First-principles data

We ran r2SCAN+U on rubidium ferrite (Ima2) and found that its maximum altermagnetic splitting ΔE$_{max}$ is 0.25 eV, its average altermagnetic spin splitting is 0.043 eV and its stabilization energy of the best altermagnetic state over the best non-altermagnetic state is 81.9 meV per magnetic atom.
We ran r2SCAN+rVV10 on AgCuCl$_{2}$ (R3m) and found that its E$_{compound}$ − E$_{competing}$ phases is 44 meV atom⁻¹.
We ran DFT-PBE on Re$_{2}$MnB$_{3}$ (Cmcm) and found that its largest atom-resolved magnetic moment is 1.95 μB, its saturation magnetisation μ_0M_s is 0.00 T, its absolute spin polarisation at the Fermi level is 0.0 % and its energy of the lowest non-ferromagnetic order relative to the ferromagnetic state is -46 meV per magnetic atom.
When Au$_{3}$SBr (Pmma) is calculated with DD-r2SCANH with spin-orbit coupling, the E$_{g}$^dir − E$_{g}$ (DD-r2SCANH) is 0.38 eV.
We ran r2SCAN+rVV10 on NaCrF$_{3}$ (C2/c) and found that its E$_{f}$ is -2.8 eV atom⁻¹.
When CaFeGe (P4/nmm) is calculated with DFT-r2SCAN, the E$_{f}$ is -0.4 eV atom⁻¹.
When K$_{2}$Pb$_{2}$BiSb (P3m1) is calculated with DFT-r2SCAN, the magnetic moment per atom is 0.0 μ_B/atom.
When CaBiO$_{2}$I (I4mm) is calculated with DFT-r2SCAN, the average volume per atom is 22 A^3/atom.